DFT results

At the r2SCAN meta-GGA level, Na<sub>5</sub>SiP<sub>3</sub> (P2<sub>1</sub>/c) shows a shear modulus of 18.9 GPa, a Young's modulus of 47.7 GPa, a Poisson ratio of 0.26, a density of 2.09 g/cm³, a hydrostatic bulk modulus of 32.9 GPa and a universal anisotropy index of 0.61.
At the r2SCAN meta-GGA level, BaCaNi<sub>3</sub>Ge<sub>2</sub> (Pmma) shows a shear modulus of 35.2 GPa, a Young's modulus of 89.4 GPa, a Poisson ratio of 0.27, a density of 5.91 g/cm³, a hydrostatic bulk modulus of 61.7 GPa and a universal anisotropy index of 1.5.
According to r2SCAN meta-GGA, FePd<sub>6</sub>Bi (P4/mmm) has a shear modulus of 51.0 GPa, a Young's modulus of 138 GPa, a Poisson ratio of 0.36, a density of 11.9 g/cm³, a hydrostatic bulk modulus of 160 GPa and a universal anisotropy index of 0.34.
At the r²SCAN+rVV10 level, RbErZnTe<sub>3</sub> (Cmcm) shows a shear modulus of 14.3 GPa, a Young's modulus of 35.9 GPa, a Poisson ratio of 0.25, a density of 5.83 g/cm³, a hydrostatic bulk modulus of 22.4 GPa and a universal anisotropy index of 2.5.
According to r2SCAN meta-GGA, Ti<sub>2</sub>MnIr<sub>2</sub>AgAl<sub>2</sub> (P-4m2) has a shear modulus of 102 GPa, a Young's modulus of 263 GPa, a Poisson ratio of 0.29, a density of 10.2 g/cm³, a hydrostatic bulk modulus of 205 GPa and a universal anisotropy index of 0.30.
According to r²SCAN+U, Cr<sub>3</sub>W(PO<sub>4</sub>)<sub>6</sub> (P1) has a shear modulus of 47.1 GPa, a Young's modulus of 113 GPa, a Poisson ratio of 0.19, a density of 3.52 g/cm³, a hydrostatic bulk modulus of 61.5 GPa and a universal anisotropy index of 0.47.
At the r2SCAN meta-GGA level, BaBiSbO<sub>6</sub> (P-31c) shows a shear modulus of 37.0 GPa, a Young's modulus of 97.0 GPa, a Poisson ratio of 0.31, a density of 6.25 g/cm³, a hydrostatic bulk modulus of 78.0 GPa and a universal anisotropy index of 1.2.
According to r2SCAN meta-GGA, Rb<sub>2</sub>Li<sub>2</sub>SiO<sub>4</sub> (P-1) has a shear modulus of 26.1 GPa, a Young's modulus of 67.1 GPa, a Poisson ratio of 0.28, a density of 3.60 g/cm³, a hydrostatic bulk modulus of 50.1 GPa and a universal anisotropy index of 1.3.
At the r2SCAN meta-GGA level, SmCo4B4 (#86) shows a shear modulus of 119 GPa, a Young's modulus of 301 GPa, a Poisson ratio of 0.26, a density of 7.77 g/cm³, a hydrostatic bulk modulus of 205 GPa and a universal anisotropy index of 0.29.
According to r2SCAN meta-GGA, La3PdGa5O14 (P321) has a shear modulus of 45.9 GPa, a Young's modulus of 124 GPa, a Poisson ratio of 0.35, a density of 6.01 g/cm³, a hydrostatic bulk modulus of 141 GPa and a universal anisotropy index of 0.48.
According to r2SCAN meta-GGA, Fe<sub>2</sub>Ni<sub>3</sub>Rh<sub>3</sub> (Pmmm) has a shear modulus of 100 GPa, a Young's modulus of 260 GPa, a Poisson ratio of 0.30, a density of 10 g/cm³, a hydrostatic bulk modulus of 219 GPa and a universal anisotropy index of 1.2.
According to r²SCAN+rVV10, C2H5LiS (P21/c) has a shear modulus of 5.2 GPa, a Young's modulus of 13.5 GPa, a Poisson ratio of 0.30, a density of 1.18 g/cm³, a hydrostatic bulk modulus of 10.2 GPa and a universal anisotropy index of 1.5.
At the r2SCAN meta-GGA level, BaSbF<sub>5</sub> (Pbcm) shows a shear modulus of 17.9 GPa, a Young's modulus of 44.7 GPa, a Poisson ratio of 0.25, a density of 4.79 g/cm³, a hydrostatic bulk modulus of 29.8 GPa and a universal anisotropy index of 0.63.
According to r2SCAN meta-GGA, La2Ir4CuSn3 (P-4m2) has a shear modulus of 34.0 GPa, a Young's modulus of 94.3 GPa, a Poisson ratio of 0.39, a density of 11.6 g/cm³, a hydrostatic bulk modulus of 137 GPa and a universal anisotropy index of 0.10.
At the r2SCAN meta-GGA level, ScAgGaSn (Pmmm) shows a shear modulus of 40.3 GPa, a Young's modulus of 104 GPa, a Poisson ratio of 0.29, a density of 7.29 g/cm³, a hydrostatic bulk modulus of 83.5 GPa and a universal anisotropy index of 0.13.
In experiments on V5Si3 (I4/mcm), the shear modulus is 101 GPa, the Young's modulus is 257 GPa (D8m), the Poisson's ratio is 0.271 and the density is 5.3 g/cm³ (D8m). At the r2SCAN meta-GGA level, V5Si3 (I4/mcm) shows a shear modulus of 135 GPa, a Young's modulus of 331 GPa, a Poisson ratio of 0.23, a density of 5.41 g/cm³, a hydrostatic bulk modulus of 203 GPa and a universal anisotropy index of 0.06.